First-principles data

SiH3N(CH3)2* → N(CH3)2* + SiH3* on C54-TiSi2(111) (Si-terminated) with 8.8 CH3/nm² preadsorbed (1.36 nm² surface supercell) was studied in harmonic transition-state theory on RPBE//rev-vdW-DF2 (remark: the barrier may be far too high, as the path may not begin at the reactant's lowest pose; the surface itself rearranges; the layer rearranges into a higher form than its reference, and a lower one may exist; may include a further rebuilding of the surface; the barrier may be far too high, as the top wasn't joined to the reactant; no saddle, as the path falls straight to the products; may be too fast, as any rise to the separated fragments isn't counted), where its log10 of the reaction probability per collision from the gas (300 °C, if the layer doesn't block it) equals -42.0.

the decomposition of surface-bound SiClN(CH3)2 to surface-bound N(CH3)2 and SiCl on silicon-terminated Mo5Si3(110) was studied in RPBE//rev-vdW-DF2, where its activation barrier from the adsorbed reactant equals 0.99 eV.

Within r2SCAN on HSE06 geometries, Os on Al's site in alpha-Al2O3 (space group R-3c) (charge 0, spin 1/2, about C3 symmetry, nucleus: Al with 6 O at 1.85 to 1.97 Å, 2.81 Å from the atom with the most spin, mean of 3 alike) (remark: the isotropic part lacks core polarization) is found to have an isotropic ²⁷Al hyperfine coupling a of 5.28 MHz and an axial ²⁷Al hyperfine coupling b (A∥ = a + 2b) of 0.69 MHz.

P21/c HfO2 with 3.12% of the cations replaced by Mg and 6.25% by Nb (zero pressure, one Hf29Nb2MgO64 SQS) was studied in PBEsol, where its mean static permittivity (at fixed strain) equals 19.2, its lowest principal static permittivity (at fixed strain) equals 15.6, its middle principal static permittivity (at fixed strain) equals 20.0 and its highest principal static permittivity (at fixed strain) equals 22.1.